Q: What does r²SCAN give for Ca₂CuAuAs₂ in P6̄m2 (remark: metallic, and in good metals electrons carry most of the heat)?
A: The bulk-to-shear modulus ratio is 1.83, the P-wave velocity V_P is 4.31 km/s, the transverse sound velocity is 2.42 km/s, the average speed of sound is 2.70 km/s, the Debye temp. is 290 K and the minimum lattice thermal conductivity is 0.66 W m-1 K-1.

Task: estimate the r²SCAN result for Ir5B4 in P63/mmc (remark: metallic, and in good metals electrons carry most of the heat).
Answer: bulk-to-shear modulus ratio 3.01, P-wave velocity V_P 5.24 km/s, transverse sound velocity 2.51 km/s, average speed of sound 2.82 km/s, Debye temp. 377 K and minimum lattice thermal conductivity 1.1 W m-1 K-1

Task: estimate the r2SCAN+rVV10 result for PaBr₁₁ in P1̄.
Answer: bulk-to-shear modulus ratio 2.50, P-wave velocity V_P 2.02 km/s, transverse sound velocity 1.03 km/s, average speed of sound 1.16 km/s, Debye temp. 105 K and minimum lattice thermal conductivity 0.21 W m-1 K-1

Task: estimate the r²SCAN result for TiRhIn₅ in P4/mmm (remark: metallic, and in good metals electrons carry most of the heat).
Answer: bulk-to-shear modulus ratio 2.46, P-wave velocity V_P 4.06 km/s, transverse sound velocity 2.08 km/s, average speed of sound 2.33 km/s, Debye temp. 252 K and minimum lattice thermal conductivity 0.60 W m-1 K-1

Task: estimate the r²SCAN result for sulvanite-type copper tantalum selenide.
Answer: bulk-to-shear modulus ratio 1.55, P-wave velocity V_P 3.35 km/s, transverse sound velocity 1.97 km/s, average speed of sound 2.19 km/s, Debye temp. 230 K and minimum lattice thermal conductivity 0.51 W m-1 K-1

Q: What does r2SCAN+U give for CaLaNiO₄ in I4mm (remark: metallic, and in good metals electrons carry most of the heat)?
A: The bulk-to-shear modulus ratio is 1.94, the P-wave velocity V_P is 6.73 km/s, the transverse sound velocity is 3.72 km/s, the average speed of sound is 4.15 km/s, the Debye temp. is 534 K and the minimum lattice thermal conductivity is 1.5 W m-1 K-1.

Q: What does r²SCAN give for Sc4Rh2PdCu in R-3m (remark: metallic, and in good metals electrons carry most of the heat)?
A: The bulk-to-shear modulus ratio is 2.90, the P-wave velocity V_P is 5.24 km/s, the transverse sound velocity is 2.54 km/s, the average speed of sound is 2.86 km/s, the Debye temp. is 331 K and the minimum lattice thermal conductivity is 0.87 W m-1 K-1.

Task: estimate the r²SCAN result for Y₂Ni₂Zn₃ in C2/m (remark: metallic, and in good metals electrons carry most of the heat).
Answer: bulk-to-shear modulus ratio 2.39, P-wave velocity V_P 4.66 km/s, transverse sound velocity 2.41 km/s, average speed of sound 2.70 km/s, Debye temp. 312 K and minimum lattice thermal conductivity 0.79 W m-1 K-1

Q: What does r²SCAN give for Ba₂ZnO₃ in C2/c?
A: The bulk-to-shear modulus ratio is 2.27, the P-wave velocity V_P is 4.63 km/s, the transverse sound velocity is 2.44 km/s, the average speed of sound is 2.73 km/s, the Debye temp. is 313 K and the minimum lattice thermal conductivity is 0.79 W m-1 K-1.

Q: What does r²SCAN give for Sc₄Si₃ in I4̄3d (remark: metallic, and in good metals electrons carry most of the heat)?
A: The bulk-to-shear modulus ratio is 1.58, the P-wave velocity V_P is 7.18 km/s, the transverse sound velocity is 4.21 km/s, the average speed of sound is 4.67 km/s, the Debye temp. is 515 K and the minimum lattice thermal conductivity is 1.2 W m-1 K-1.

Q: What does r²SCAN give for Sc₃In₇ in C2/m (remark: metallic, and in good metals electrons carry most of the heat)?
A: The bulk-to-shear modulus ratio is 1.84, the P-wave velocity V_P is 4.11 km/s, the transverse sound velocity is 2.31 km/s, the average speed of sound is 2.57 km/s, the Debye temp. is 270 K and the minimum lattice thermal conductivity is 0.61 W m-1 K-1.

Q: What does r2SCAN+rVV10 give for C9H4OF4 in P1?
A: The bulk-to-shear modulus ratio is 2.33, the P-wave velocity V_P is 3.56 km/s, the transverse sound velocity is 1.86 km/s, the average speed of sound is 2.08 km/s, the Debye temp. is 285 K and the minimum lattice thermal conductivity is 0.86 W m-1 K-1.